DFT (r2SCAN) run on tetragonal Mg₂In₉Sn (space group P4/mmm) finished: cell volume per atom = 25.1 Å³ per atom